Calculated properties

With rev-vdW-DF2//r²SCAN+rVV10, we obtain for the reaction Al* + F* + H2O(g) → Al(OH)* + HF(g) at a top Al atom (originally bonded to 6 F) on sixfold-coordinated site on the α-AlF₃ (011̄2) surface (1.92 nm² surface cell) (remark: not checked against measurements) a reaction energy of ligand uptake of 0.04 eV.

With optB88-vdW//rev-vdW-DF2, we obtain for the reaction OH* → H* + O* on Si-terminated Mo3Si(110) precovered with 11.8 O per nm² (1.35 nm² cell) (remark: the same calculation in rev-vdW-DF2 missed its lab check on clean surfaces' barriers; the surface itself rearranges; the layer has a lower arrangement that the search missed; the layer rearranges into a higher form than its reference, and a lower one may exist) a transition-state energy relative to the adsorbed reactant of 1.50 eV.

Calculations on a surface Mo atom (bonded to 10 Mo, and to Cl of the adsorbate; level with the adsorbate-free surface's top heavy atom; one of 2 alike) beside intact adsorbed AlMeCl2 on clean Mo(110) (at a coverage of 0.89/nm²) with RPBE ΔSCF on r²SCAN+rVV10 geometries (remark: its lab check passed, but had no case like this; at best metastable, as a reacted form is lower) yield a Mo 3d5/2 binding energy (referenced to the Fermi level, calibrated to one measured line) of 227.74 eV and a Mo 3d5/2 binding energy shift relative to the substrate peak of -0.16 eV.

With r²SCAN with semicore states, we obtain for an O atom (bonded to 1 In and 2 Zn at 1.92 to 2.06 Å) in a-InZnO (In:Zn = 1:1) (sample 7, generated by quenching, no defect introduced) (remark: such values missed their lab check; a learned potential made the glass) a ¹⁷O C_Q of 3.50 MHz.

Calculations on Cl migration by the interstitial mechanism in W [Pm-3n] with r²SCAN + harmonic transition-state theory (remark: not checked against measurements; most of the impurity would be trapped at vacancies, so a measured diffusivity would be lower) yield a log10 of the diffusion coefficient in m²/s at 100 °C of -19.8, a log10 of the diffusion coefficient in m²/s at 400 °C of -13.6, a log10 of the diffusion coefficient in m²/s at 800 °C of -10.7, an activation energy for diffusion from the Arrhenius slope at 400 °C of 1.03 eV and a log10 of the diffusion pre-exponential factor D_0 (m²/s) at 400 °C of -5.8.

With DFT-HSE06, we obtain for an O vacancy with added H near the interface of orthorhombic Hf₀.₅Zr₀.₅O₂(100) on amorphous SiO₂ (located 1.8 Å inside the orthorhombic Hf₀.₅Zr₀.₅O₂ layer from interface 2) (remark: one site in one model; the passivant doesn't stay bonded at the defect; its depth differs with its charge) a net spin moment, q = +3 of 0.00 μ_B, a nearest-neighbor distance of the H atom, to O, charge state +3 of 0.965 Å and a net atomic charge on the H atom from IAO population analysis, charge state +3 of 0.42 e.

With RPBE//r²SCAN+rVV10, we obtain for the reaction N-H* + N-Al(NH2)2* → (N)2Al(NH2)* + NH3 (condensation; following N-H* + AlMe3 → N-AlMe2* + CH4 and then N-AlMe2* + NH3 → N-AlMe(NH2)* + CH4 and then N-AlMe(NH2)* + NH3 → N-Al(NH2)2* + CH4; the grafted Al is bonded to one N and two NH2 of the surface) on β-Si₃N₄(0001) terminated with 6.0 NH₂ and 6.0 NH groups per nm² (1.50 nm² supercell) (remark: not checked against measurements) a reaction energy to the separated products of 0.51 eV, a ΔE_rxn to the separated products at the best site found of -0.40 eV, a reaction energy with the products still adsorbed of 0.59 eV and an energy required to desorb the gaseous product of -0.08 eV.

Calculations on Nd-doped, O-deficient tetragonal ZrO₂ (P42/nmc) with Nd on 6.25% of cation sites and compensating vacancies on 1.56% of O sites (in-plane cell vectors of the polar phase's (111) plane scaled by +2% biaxial strain, own orientation of lowest energy, one special quasi-random Zr₃₀Nd₂O₆₃ cell) with r²SCAN+rVV10 (remark: the tetragonal cell is distorted, and is tetragonal only on average) yield an effective coordination number around Nd of 7.7, a d_mean(Nd), bond length of 2.406 Å, an effective coordination number around Zr of 6.4, a d_mean(Zr), bond length of 2.145 Å, an effective coordination number around O of 3.3 and a d_mean(O), bond length of 2.156 Å.

Calculations on an O atom (bonded to 1 In and 3 Zn; 2.88 Å from the defect) at interstitial H (charge +1; as a hydroxyl; nearest metals Zn at 2.5 Å, Ga at 2.5 Å, Zn at 2.5 Å, In at 2.7 Å and In at 2.7 Å) in amorphous In-Ga-Zn oxide (In:Ga:Zn = 2:1:2) with LAK on r²SCAN geometries (remark: such values missed their lab check; a learned potential made the glass; includes a lasting rearrangement of the glass) yield a ¹⁷O C_Q of -2.19 MHz.

With HSE06 on r²SCAN geometries, we obtain for SiC [F-43m] (in compression along [110], other stresses relaxed) (remark: past the first instability in r2SCAN; on a coarse k-mesh that may miss the band edges) a band gap at the r2SCAN maximum stress of 0.00 eV.

Calculations on the band of the O-H stretch of OH bonded to Ga and In (one mode per cell) at the reacting site before the step O-H* + WF6 → O-WF5* + HF on OH-terminated amorphous InGaZnO₄ (6.9 OH nm⁻²) (cell area 1.2 nm²) with r²SCAN+rVV10 (remark: one small patch, and a learned potential made the glass) yield a mean bond length ⟨r⟩ of the stretching bonds of 0.965 Å and a Cartesian force constant of the bonded pair projected onto the bond axis of 48.9 eV/Å².

Calculations on Ir migration by the vacancy mechanism in V2N [P-31m] (on V's site, paired with a vacancy of V) with optB86b-vdW on r²SCAN geometries (remark: not checked against measurements; activation energies built on it missed their lab check) yield a barrier to migration parallel to the (001) plane of 2.65 eV, an upper-bound activation energy for migration in three dimensions of 3.38 eV and a highest transition-state energy among the impurity hops, referenced to the ground-state impurity–vacancy complex of 2.08 eV.